Calculated properties

Compound	Symmetry	System	Method	Remark	Result	measured
monoclinic MgCd2HgTe4	Pm	neutral missing Te atom (next to 3 Cd and 1 Mg), supercell size: 32 atoms, reference: pure elements	HSE06	-	formation energy 3.18 eV	-
orthorhombic Nb5Ir7	Pmm2	Cu dopant on an Ir site (site 5 of 5), sublattice concentration 1/14	HSE06	-	DOS within ~0.4 eV of E_F 0.628 states/eV per atom	-
(11-20)-oriented trigonal AgAlSe2 surface	P3m1	7.4 Å slab	HSE06	-	electron affinity 3.33 eV	-
tetragonal RbAuS2	P4/mbm	-	optB88-vdW	doubtful	hole effective mass (harmonic mean over directions) 0.955 m₀	-
rhombohedral CrTiSiN	R3m	-	r2SCAN+rVV10	-	magnetic moment per atom 0.58 μB/atom	-
(101)-oriented tetragonal La2Sb surface	P4/nmm	16.4 Å slab	LDA	-	DOS within ~0.2 eV of E_F 1.327 states/eV per atom	-
hexagonal Zr2Cr3Si	P63/mmc	Mn dopant on a Cr site, sublattice concentration 1/18	PBEsol	-	substitution energy -0.46 eV	-
(010)-oriented monoclinic Al2Te3 surface	Cc	12.7 Å slab	rev-vdW-DF2	doubtful: it includes the strain energy of another functional's geometry	specific surface energy 0.43 J/m2	-
(001)-oriented tetragonal DyVO4 surface	I41/a	5.6 Å slab	r2SCAN	doubtful: the cell isn't fully relaxed	magnetic moment per atom 0.83 μB/atom	-
ZnSe	R3m	(11-20) surface, 9.9 Å film	HSEsol	-	electron affinity 3.59 eV	ZnSe (F-43m): electron affinity 3.9 eV
triclinic K2RuOsO2Cl8	P-1	-	PBEsol+DMFT	-	highest long-lived on-site d-electron moment in the paramagnetic (PM) phase 1.267 μB; maximum short-time (τ = 0) d-shell moment 1.908 μB	-
Ca2Au3InGa4	P-4m2	-	BEEF-vdW	-	DOS within ~0.4 eV of E_F 0.420 states/eV per atom	-
Ga4Al3As4Sb3	P1	C substituting for As (site 3 of 4), 1 in 8	r2SCAN	doubtful	substitution energy 2.64 eV	-
orthorhombic Pd5Si	Cmcm	Sb dopant on a Si site, sublattice concentration 1/6	r2SCAN	-	substitution energy 1.24 eV	-
Ti2RuCoSi2	Pmn21	(100) surface, 5.7 Å film	HSE06	doubtful: it includes the strain energy of another functional's geometry	specific surface energy 2.56 J/m2	-
trigonal AgAlS2	P3m1	Ti dopant on an Ag site, sublattice concentration 1/9	PBEsol	-	net spin magnetic moment per cell 3 μB; largest on-site spin moment 1.451 μB	-